DFT results

With MS-B86bl, we obtain for cubic niobium (Pm-3n) a density of states within about 0.4 eV of the Fermi level of 1.353 states/eV per atom.
With PBEsol, we obtain for tetragonal SrCuH4 (I4/mcm) a density of states within about 0.4 eV of the Fermi level of 0.302 states/eV per atom.
With HSE06, we obtain for trigonal ditantalum silicide (P-3m1) a density of states within about 0.4 eV of the Fermi level of 0.320 states/eV per atom and a highest zone-centre vibration of the computed cell of 439.5 cm⁻¹.
With AM05, we obtain for tetragonal Mn3FeNi2 (P4/mmm) a density of states within about 0.4 eV of the Fermi level of 1.080 states/eV per atom, a spin polarisation near the Fermi level of 16.00 % and a largest spin moment on one atom of 3.318 μB.
Calculations on HfZr5Al3N3 (Cm) with PBEsol yield a density of states within about 0.4 eV of the Fermi level of 0.394 states/eV per atom, a shear modulus (Hill average) of 102.8 GPa, a Young's modulus (Hill average) of 251.3 GPa, a Poisson's ratio (Hill average) of 0.223, a longitudinal speed of sound in a polycrystal of 6.626 km/s and a transverse speed of sound in a polycrystal of 3.958 km/s.
Calculations on tetragonal AgAl4Si (I41/amd) with mBEEF yield a density of states within about 0.4 eV of the Fermi level of 0.290 states/eV per atom.
With HISS, we obtain for orthorhombic La2CuAuZn4SnGe (Amm2) a density of states within about 0.4 eV of the Fermi level of 0.321 states/eV per atom and an energy of mixing from La2CuAuZn4Ge2 and La2CuAuZn4Sn2 in the Amm2 structure of -0.535 meV/atom.
Calculations on tetragonal ordered Ta0.5Nb0.5Pt4 (P4/m) with r2SCAN+SOC yield a density of states within about 0.4 eV of the Fermi level of 0.884 states/eV per atom and an energy of mixing from TaPt4 and NbPt4 in the I4/m structure of -0.436 meV/atom.
With AM05, we obtain for cubic Ti3NbC (Pm-3m) a density of states within about 0.4 eV of the Fermi level of 1.085 states/eV per atom.
Calculations on rhombohedral TaIrNiAl (R3m) with PBEsol yield a density of states within about 0.4 eV of the Fermi level of 0.693 states/eV per atom and a highest zone-centre vibration of the computed cell of 321.1 cm⁻¹.
With PBEsol, we obtain for tetragonal Ca2As (I4/mmm) a density of states within about 0.4 eV of the Fermi level of 0.309 states/eV per atom and a highest zone-centre vibration of the computed cell of 266.9 cm⁻¹.
Calculations on orthorhombic Ni3Pd3In2Sn4 (Imm2) with r²SCAN yield a density of states within about 0.4 eV of the Fermi level of 0.373 states/eV per atom, a highest zone-centre vibration of the computed cell of 238.2 cm⁻¹ and an energy of mixing from Ni3InSn2 and Pd3InSn2 in the P6/mmm structure of 27.54 meV/atom.